Crystal & System & Theory & Remark & ⁶⁷Zn NQCC (C_Q) [MHz] \\
\hline
melt-quenched amorphous InGaZnO$_{4}$ (quench rate 270 K/ps) & Zn atom (bonded to 3 O; to 4 O without the defect; 2.47 Å from the defect) at an O vacancy (charge 0; the missing O was bonded to 1 In, 1 Ga and 2 Zn; nearest metals Zn at 1.8 Å, Ga at 1.9 Å, In at 2.0 Å, Zn at 2.5 Å and Zn at 3.7 Å) & LAK on r²SCAN geometries & such values missed their lab check; a learned potential made the glass & 43.8 \\